At the HSE06 level, cubic ordered InAs0.875P0.125 (space group F-43m, #216) shows a computed band gap of 0.53 eV.

According to HSE06, orthorhombic K4Au2BiSb (space group Amm2, #38) has a computed band gap of 1.47 eV.

At the HSE06 level, triclinic C20H16F8I4O4 (space group P-1, #2) shows a computed band gap of 4.72 eV.

At the HSE06 level, monoclinic Na2RuCl6 (space group P21/c, #14) shows a computed band gap of 1.92 eV.

At the HSE06 level, triclinic BiHP4O12 (space group P-1, #2) shows a computed band gap of 6.69 eV.

According to HSE06, monoclinic K3YSc2Se6 (space group C2/m, #12) has a computed band gap of 2.44 eV.

At the HSE06 level, monoclinic ordered RbBr0.4Cl0.6 (space group C2/m, #12) shows a computed band gap of 5.66 eV.

At the r2SCAN level, orthorhombic Ca2GaAlO5 (space group Cmc21, #36) shows a computed band gap of 4.21 eV.